Nb10SeO3 (Amm2); HSE06+D3(BJ) (remark: doubtful: the cell and its end members may not have kept one structure); energy of mixing from Nb5O2 and Nb5Se2 in the I4/mmm structure: 93.32 meV/atom
Nb10Se3O (Amm2); HSE06+D3(BJ) (remark: doubtful: the cell and its end members may not have kept one structure); energy of mixing from Nb5O2 and Nb5Se2 in the I4/mmm structure: 70.51 meV/atom